Simulation summary

ordered VMo4Ge1.5Si1.5 (C2), neutral Mo vacancy (13-fold site), 32-atom cell, μ_i = μ_i(pure element); r²SCAN; formation energy 1.64 eV
NbVN2 (Pmm2), neutral N vacancy (next to 2 Nb and 4 V), 32-atom cell, μ_i = μ_i(pure element); r²SCAN (remark: doubtful: it includes the strain energy of another functional's geometry); formation energy 4.12 eV
ordered Mo0.25W0.75Te2 (Pm), neutral Te vacancy (site 4 of 8), 24-atom cell, μ_i = μ_i(pure element); r2SCAN+rVV10 (remark: doubtful: it includes the strain energy of another functional's geometry); formation energy 2.90 eV
ScIn3O6 (R3), neutral In interstitial, 30-atom cell, μ_i = μ_i(pure element); SevenNet-0 (machine-learned potential); formation energy 3.75 eV
ordered BaZr0.5Ti0.5O3 (Fm-3m), neutral Ti-on-Zr antisite defect, 40-atom cell, μ_i = μ_i(pure element); GGA-PBEsol; formation energy 0.84 eV
Ge3C (P3m1), neutral Ge vacancy (site 2 of 6), 32-atom supercell, Ge-rich conditions; GGA-PBEsol (remark: doubtful); formation energy -0.74 eV
ordered AlP0.5As0.5 (P-4m2), neutral P-on-As antisite defect, 32-atom cell, μ_i = μ_i(pure element); r²SCAN (remark: doubtful: it includes the strain energy of another functional's geometry); formation energy -0.18 eV
AlBSb2 (R3m), neutral Al vacancy, 28-atom cell, μ_i = μ_i(pure element); GGA-PBE (remark: doubtful: it includes the strain energy of another functional's geometry); formation energy 0.48 eV
ordered Ga0.5Al0.5As0.25Sb0.75 (Pm), neutral Ga-on-Sb antisite defect (site 1 of 3), 32-atom cell, μ_i = μ_i(pure element); PBEsol+D3(BJ) (remark: doubtful: it includes the strain energy of another functional's geometry); formation energy 1.75 eV
ordered Mo0.5W0.5S2, neutral W vacancy in a sheet, 36-atom cell, μ_i = μ_i(pure element); SevenNet-0 (machine-learned potential); formation energy 4.52 eV
NbMoB4 (Pmmm), neutral B vacancy (site 1 of 2), 24-atom cell, μ_i = μ_i(pure element); PET-OMat-S (machine-learned potential); formation energy 0.22 eV
ordered Ta0.5Nb0.5C (R-3m), neutral Ta vacancy, 28-atom cell, μ_i = μ_i(pure element); MACE-MPA-0 (machine-learned potential); formation energy 4.27 eV
Ga2AlSb3 (P3m1), neutral Ga interstitial, 24-atom cell, μ_i = μ_i(pure element); MACE-MPA-0+D3(BJ) (machine-learned potential); formation energy 1.12 eV
AlPb2TaO6 (Pmm2), neutral O vacancy (site 2 of 5), 40-atom cell, μ_i = μ_i(pure element); LAK (remark: doubtful: it includes the strain energy of another functional's geometry); formation energy 5.78 eV
BN (Fmm2), neutral N vacancy, 24-atom supercell, B-rich conditions; rev-vdW-DF2; formation energy 5.16 eV
ordered CdS0.5Se0.5 (P3m1), neutral Se interstitial, 36-atom cell, μ_i = μ_i(pure element); PET-OMAD-S (machine-learned potential); formation energy 1.48 eV
orthorhombic LiMgN, neutral Li-on-Mg antisite defect, 24-atom cell, μ_i = μ_i(pure element); MACE-MPA-0 (machine-learned potential); formation energy 1.11 eV
Cu3PS4 (Pmn2_1), neutral Cu vacancy (site 2 of 2), 32-atom cell, μ_i = μ_i(pure element); r2SCAN+rVV10; formation energy 0.54 eV
ordered Si0.5Ge0.5 (Cmc2_1), neutral Ge-on-Si antisite defect, +2.4% biaxial (10-10) strain, 32-atom supercell, Ge-rich conditions; rSCAN (remark: doubtful: it includes the strain energy of another functional's geometry); formation energy 0.02 eV
ordered Hg0.5Zn0.5Se0.5Te0.5 (R3m), neutral Te interstitial, 28-atom cell, μ_i = μ_i(pure element); GGA-PBEsol; formation energy 1.90 eV
Ga2AlPAs2 (I-4m2), neutral P-on-Ga antisite defect, 30-atom cell, μ_i = μ_i(pure element); LDA (remark: doubtful: it includes the strain energy of another functional's geometry); formation energy 2.44 eV
ordered In0.75Ga0.25P0.25As0.75 (R3m), neutral As-on-P antisite defect, 32-atom cell, μ_i = μ_i(pure element); r²SCAN (remark: doubtful: it includes the strain energy of another functional's geometry); formation energy -0.26 eV
ordered Cs0.5Li0.5Br (P4/nmm), neutral Li vacancy, 32-atom cell, μ_i = μ_i(pure element); r²SCAN (remark: doubtful: it includes the strain energy of another functional's geometry); formation energy 4.27 eV
ordered Sn0.25Si0.5Ge0.25O2 (P1), neutral O vacancy (site 2 of 8), 24-atom cell, μ_i = μ_i(pure element); LDA (remark: doubtful: it includes the strain energy of another functional's geometry); formation energy 3.89 eV
ordered Ta0.5Nb0.5Co2 (F-43m), neutral Ta vacancy, 24-atom cell, μ_i = μ_i(pure element); GGA-PBEsol; formation energy 2.60 eV
MgZn2O3 (Cm), neutral Zn-on-Mg antisite defect (site 2 of 2), 36-atom cell, μ_i = μ_i(pure element); SevenNet-l3i5 (machine-learned potential); formation energy 2.40 eV
SiO2 (P1), neutral O vacancy (site 6 of 8), 24-atom supercell, Si-rich conditions; vdW-DF-C09 (remark: doubtful: it includes the strain energy of another functional's geometry); formation energy 1.15 eV
SnPtS2Se2 (P3m1), neutral Se-on-Pt antisite, 24-atom cell, from the pure elements; MACE-MPA-0 (machine-learned potential) (remark: doubtful: it includes the strain energy of another functional's geometry); formation energy 2.20 eV
WSeS (C2/m), neutral S-on-Se antisite defect (site 1 of 2), 24-atom cell, μ_i = μ_i(pure element); rev-vdW-DF2 (remark: doubtful: it includes the strain energy of another functional's geometry); formation energy -0.64 eV
ordered Ga0.5Al1.5O3 (R3), neutral H interstitial, 40-atom cell, μ_i = μ_i(pure element); GGA-PBE; formation energy 3.72 eV
delta′-Ti2N, neutral N vacancy, 30-atom supercell, Ti-rich conditions; GGA-PBEsol; formation energy 0.53 eV
ordered InSe0.625S0.375 (Pm), neutral S-on-Se antisite defect (site 1 of 5), 32-atom cell, μ_i = μ_i(pure element); PBE+D3(BJ); formation energy -0.24 eV